Computed values

PBEsol predicts that the (001) surface of stishovite (SiO2) [P42/mnm] (6.7 Å film) has a surface energy of 3.02 J/m². Experiment gives SiO2 (amorphous) a mean surface energy of 0.27 J/m² (surface enthalpy).
PBEsol predicts that ordered Ge$_{0.5}$Si$_{0.5}$O$_{2}$ [P2$_{1}$] has a density of 3.088 g/cm³, a mean distance to the nearest neighbour of 1.665 Å, a lattice constant a of 4.999 Å, a lattice constant b of 5.037 Å, a lattice constant c of 7.035 Å and a β of the conventional cell of 90.21 °.
PBE predicts that a (111)-oriented surface of fluorite-type cobalt disilicide (t$_{film}$ = 12.2 Å) has a work function of 4.91 eV. In the lab, CoSi2 (Fm-3m) shows a work function of 4.62 eV (polycrystal).
PBE predicts that a (010)-oriented surface of ordered CdS$_{0.75}$Se$_{0.25}$ [Cm] (t$_{film}$ = 8.5 Å) has a mean distance to the nearest neighbour of 2.517 Å, a distance between the film's outermost nuclei of 7.035 Å and a shortest distance between two atoms of 2.464 Å.
PBEsol gives neutral Nb on the Ta site (Nb$_{Ta}$) in N$_{3}$Nb$_{2}$Ta [P$\bar{6}$m2] (supercell of 24 atoms) a mean outward shift of the defect site's first shell of neighbours of 0.008 Å and a largest shift of a host atom of 0.009 Å.
PBEsol gives ordered GaP$_{0.4}$As$_{0.6}$ [Imm2] a lattice constant a of 3.941 Å, a lattice constant b of 19.69 Å, a lattice constant c of 5.564 Å, a density of 4.887 g/cm³, a mean distance to the nearest neighbour of 2.385 Å and a mean distance from Ga to its 4 nearest neighbours of 2.412 Å.
r²SCAN predicts that Al$_{3}$AsGa$_{2}$InP$_{5}$ [Cm] has a formation energy of -0.57 eV per atom.
LDA predicts that a sheet of PtSnMoSe6 [R3] (2 layers) (remark: doubtful: the cells may differ in a second way, such as a distortion that only some of them made, so their differences needn't come from the stated change) has a calculated band gap of 0.35 eV.